Computed values

## Ag(SO2)(AsF6) [P21/c]
r2SCAN results
ε_∞ (r2SCAN): 2.35

## Hf3GeO8 [I-42m], interstitial N
r2SCAN, against HSE06's band edges results
donor ionisation energy (E_C − E_D): 4.61 eV
acceptor CTL w.r.t. VBM: 2.66 eV
depth of the defect's deepest level from the nearer band edge: 2.66 eV